crystal & space group & case & theory & remark & E$_f$ [eV] \\
\hline
Sn$_7$Ge$_5$Si$_4$ & P1 & neutral $\mathrm{v_{Si}}$ (next to 1 Si and 3 Sn), 32-atom cell, from the pure elements & SCAN+rVV10 & doubtful: it includes the strain energy of another functional's geometry & 1.2 \\
MgH6Cu3O6Cl2 & P-3m1 & neutral Li interstitial, 36-atom cell, from the pure elements & N12 & doubtful: it includes the strain energy of another functional's geometry & -2.0 \\
InGa$_3$Al$_3$Sb$_7$ & P1 & neutral $\mathrm{v_{Sb}}$ (site 4 of 7), 28-atom cell, from the pure elements & r2SCAN+D3(BJ)-ATM & - & 3.3 \\
In$_2$STe$_2$ & Cm & neutral $\mathrm{v_{S}}$, 35-atom cell, from the pure elements & r2SCAN+D4 & doubtful: it includes the strain energy of another functional's geometry & 1.5 \\